Calculated properties

Ga₃Al₂P₃Sb₂ (No. 44) by DFT-r2SCAN → hole mass (harmonic mean over directions) 0.216 m_e
LaInZnTe₃ (No. 11) by vdW-DF2 → hole mass (harmonic mean over directions) 0.528 m_e
B₅P₂AsSb₂ (No. 1) by PBEsol+D3(BJ) → hole mass (harmonic mean over directions) 0.338 m_e
Ga₄NAs₂Sb (No. 121) by r2SCAN+D3(BJ)-ATM → hole mass (harmonic mean over directions) 0.168 m_e
Sr₇CaNi₂S₁₂ (No. 155) by DFT-PBEsol → hole mass (harmonic mean over directions) 0.661 m_e, energy of mixing from Ca4NiS6 and Sr4NiS6 in the R-3c structure -9.285 meV/atom
CuSO₄ (copper(II) sulfate) (No. 11), nanosheet, layer count 1 by rVV10 (remark: not the ground state; doubtful) → hole mass (harmonic mean over directions) 2.573 m_e
CdHgZn₂Se₄ (No. 6) by DFT-HSE06 (remark: doubtful) → hole mass (harmonic mean over directions) 0.265 m_e
CaMgP2Se6 (R3), sheet, 1 layer by rVV10 → hole mass (harmonic mean over directions) 0.785 m_e
La₂SeF₂Cl₂ (No. 166) by r2SCAN+rVV10 → hole mass (harmonic mean over directions) 0.971 m_e
La₃AlS₆ (No. 146) by DFT-r2SCAN (remark: doubtful) → hole mass (harmonic mean over directions) 0.949 m_e
Ir₄Sb₃AsS₄ (No. 146) by DFT-PBEsol → hole mass (harmonic mean over directions) 0.458 m_e, energy of mixing from IrSbS and IrAsS in the P213 structure 21.93 meV/atom
TiSnS3Se (Pm) by mTASK → hole mass (harmonic mean over directions) 0.456 m_e